Calculated properties

## MnY3Ca3Se8 (R-3m, rhombohedral)
r²SCAN+rVV10 results
Vzz(Mn): 0.03 ×10²¹ V/m²

## CuRh4La2Sb3 (P-4m2, tetragonal)
r2SCAN results
bare intraband plasma frequency ħω_p: 2.93 eV
smallest eigenvalue of the unscreened plasma frequency tensor: 2.04 eV
energy of the lowest-lying plasmon: 13.75 eV
total solar absorptance of an opaque surface: 48 %
VLT (10 nm film): 29 %
spectral width of the hyperbolic regime: 0.00 eV

## MgK2GeTe4 (I-42m, tetragonal)
r²SCAN+rVV10 results
energy spacing of the two uppermost valence bands: 0.00 eV

## Rh2Al8Ge (C2/m)
r2SCAN results
average interband dielectric loss factor ε″ over the 800–2500 nm band: 30

## Fr2NiI5 (I4mm)
r²SCAN+U+rVV10 results
electron effective mass m*: 1.50 m_0

## LaCrP2O8 (P-3, trigonal)
r²SCAN+U results
Cr atomic magnetic moment μ(Cr): 2.43 μ_B

## Ga9Zn2Mg3 (Immm, orthorhombic)
r2SCAN results
ε2^inter(0.5 eV): 160
ε2^inter(0.75 eV): 75
ε2^inter(1 eV): 55
ε2^inter(1.25 eV): 49
ε2^inter(1.5 eV): 47
ε2^inter(2 eV): 39

## C12H10CrO6 (P2_1, monoclinic)
r²SCAN+rVV10 results
occupation n_3d per Cr atom: 5.2
centre of gravity of the occupied Cr 3d states with respect to the top of the valence band: -1.32 eV
occupation n_1s per H atom: 0.7
centre of gravity of the occupied H 1s states with respect to the top of the valence band: -5.98 eV
occupation n_2p per C atom: 2.5
centre of gravity of the occupied C 2p states with respect to the top of the valence band: -5.73 eV